r2SCAN+U run on NiIrAsO6 [P-31c, No. 163] finished: cell volume per atom = 10.2 A^3/atom
r2SCAN meta-GGA run on Cr-Co-Pd compound Cr2CoPd9 [P4/mmm, No. 123] finished: N(E_F) = 1.23 per eV per atom
r2SCAN meta-GGA run on Ac2Mn2S5 (actinium manganese sulfide) [C2/m, No. 12] finished: nearest-neighbour Mn–S distance = 2.39 Å, nearest-neighbour Ac–S distance = 3.03 Å
r2SCAN+rVV10 run on C6H8Na2O11S2 [P-1, No. 2] finished: bulk modulus K = 28 GPa
r2SCAN+U run on La3Cr2AmV2O12 [P2, No. 3] finished: effective mass of holes at 12° to the a-axis = 4.2 m0, hole mass 12° off the ab-plane normal = 14 m0
r2SCAN+U run on SrLa2Co3O9 (strontium lanthanum cobalt oxide) [P1, No. 1] finished: per-atom electron population of the occupied La(5d) states = 1.1, occupied La 5d band center relative to the valence band maximum = -2.83 eV, per-atom electron population of the occupied La(4f) states = 0.2, occupied La 4f band center relative to the valence band maximum = -1.86 eV, per-atom electron population of the occupied Co(3d) states = 6.9, occupied Co 3d band center relative to the valence band maximum = -3.96 eV
r2SCAN+U run on Sr2Ca2Mn3FeO12 [Pm] finished: calculated full band gap of the gapped spin channel = 0.79 eV
r2SCAN meta-GGA run on Rb2PbZnO4 (rubidium lead zinc oxide) [I-4, No. 82] finished: effective hole mass parallel to the ab plane = 2.4 m0, c-axis hole mass m_h,c = 0.92 m0
r2SCAN meta-GGA run on Y-Ru-Pd compound Y6Ru5Pd [Immm, No. 71], 99Ru nuclear gamma resonance (NGR) spectrum finished: average isomer shift relative to Ru metal = -0.19 mm/s
r2SCAN+U run on Ga2VMoO6 (gallium vanadium molybdenum oxide) [C2/c, No. 15] finished: elastic tensor component C44 = 46.3 GPa, elastic tensor component C55 = 42.7 GPa, elastic tensor component C66 = 74.5 GPa, elastic tensor component C15 = 15.6 GPa, elastic tensor component C25 = 3.4 GPa, elastic tensor component C35 = 4.0 GPa
r2SCAN+rVV10 run on Cu4ZrTe4 (copper zirconium telluride) [I-42m, No. 121] finished: E(VB) − E(VB−1) = 0.00 eV
r2SCAN+rVV10 run on Ba3InAs3 [Cmce] finished: electron effective mass along [001] = 0.44 m0, electron effective mass m_e* along the b direction = 0.71 m0, m_e* along a = 0.72 m0